First-principles data

Formula, System, Functional, Remark, Result
pristine p(2×2)-reconstructed Si(100) with buckled dimers, "Al atom (in C4H10Al; bonded to 2 C, and to 2 Si of the surface) of reacted AlEt3 (split into C4H10Al (on Si) and C2H5 (on Si)), surface coverage 0.85 nm⁻²", PBEsol ΔSCF on r²SCAN+rVV10 geometries, "its lab check passed, but had no case like this; its calibration, in a metal, may not carry over; other products may be lower", Al 2p3/2 XPS binding energy referred to the vacuum level of the surface before adsorption and calibrated to a single measured peak 77.15 eV
gas-phase DEA reaction AlFBr2 + e⁻ → AlFBr⁻ + Br, -, r²SCAN-D4//ωB97X-D3(BJ), not checked against measurements, thermochemical threshold Eth(0 K) 2.12 eV
the reaction Al(N(CH3)2)(C2H5)2* → Al(C2H5)2* + N(CH3)2* on Al-terminated Al3Ta(110), -, harmonic transition-state theory on r²SCAN+rVV10//rev-vdW-DF2, the same calculation in rev-vdW-DF2 missed its lab check on barriers, "log₁₀ of the forward rate constant kf (s⁻¹) at 200 °C 4.2; log₁₀ of the forward rate constant kf (s⁻¹) at 300 °C 5.8; log₁₀ of the forward rate constant kf (s⁻¹) at 400 °C 6.9; log10 kb (s⁻¹ per site, unit coverages) at 300 °C 8.3; log10 of the reactive uptake coefficient per gas-surface collision at T = 300 °C 0.0"
bare Mo(110), "reaction Mo(PhEt)2 → C16H19Mo* + H* (by C-H scission; Mo(PhEt)2 = bis(ethylbenzene)molybdenum) at a full inhibitor layer of aniline (bound by aniline → C6H6N* + ½ H2; 2.6 per nm²), 1.54 nm² cell, gas at 10 Pa", transition-state theory on rev-vdW-DF2//r²SCAN+rVV10, "not checked against measurements; a spectator ligand has slipped on or left its metal; an unconfirmed saddle; the inhibitors move aside, over an unknown barrier; with estimated vibrations", "Ea(from adsorbed state, 250 °C) in the Arrhenius rate law 2.46 eV; log10 k_fwd (k_fwd in s⁻¹, adsorbed reactant) at 250 °C -11.2"
"indium gallium oxide (amorphous, 1 In per 1 Ga)", "O atom (neighbours Ga at 1.91 Å (which has 5 O), In at 2.10 Å (4 O), In at 2.22 Å (6 O), In at 2.31 Å (6 O); 3.32 Å from the defect) at an O vacancy (charge +1; the missing O was bonded to 1 In and 2 Ga; nearest metals Ga at 1.7 Å, In at 1.9 Å, Ga at 2.6 Å, Ga at 3.3 Å and In at 3.4 Å)", LAK on r²SCAN geometries, a learned potential made the glass; this form is never the stable one in HSE06, integrated s spin density within the atom's PAW sphere 0.003 electrons; p-electron spin moment of the atom within its PAW sphere 0.053 electrons
"aqueous Si(OSiH3)(NH2)2-NHSiH3 + H3PO4 reaction (Si–N cleavage, silicon oxynitride cluster model)", "with 3 extra explicit water molecules and 1 M etchant, via an associative route", LC-ωPBE-D3(BJ)/SMD//B3LYP-D4, this method missed its lab check, "ΔG(INT3, adduct) vs. separated reactants at 25 °C -51.7 kJ/mol; G(TS4) − G(separated reactants) for H transfer at 25 °C -25.1 kJ/mol; ΔG of adduct intermediate IM4 with respect to the separate reactants at 25 °C -69.8 kJ/mol; ΔG of TS5 (Si–N cleavage) vs. separated reactants at 25 °C -30.1 kJ/mol; ΔG of the product complex vs. separated reactants (25 °C) -37.2 kJ/mol"
an O vacancy in amorphous In-Ga oxide (In:Ga = 1:5), 180-atom sample no. 6, HSE06 (relaxed in HSE06) + transition-state theory with r²SCAN prefactors, a learned potential made the glass; not checked against measurements; corrected for the glass's own relaxation, "log10 of the effective defect diffusivity in cm²/s at 100 °C, Fermi level at the conduction band minimum, including trapping at charge 0 -34.1; log10 of the effective defect diffusivity in cm²/s at 200 °C, Fermi level at the conduction band minimum, including trapping at charge 0 -27.0; log10 of the effective defect diffusivity in cm²/s at 300 °C, Fermi level at the conduction band minimum, including trapping at charge 0 -22.4; log10 of the effective defect diffusivity in cm²/s at 400 °C, Fermi level at the conduction band minimum, including trapping at charge 0 -19.1"
gas-phase dissociation BCl2(dmae)⁺ → BCl2 + dmae⁺ (rearranged), dmae: 2-dimethylaminoethoxo, ωB97M-V//ωB97X-D3(BJ), not checked against measurements, dissociation energy at 0 K 2.06 eV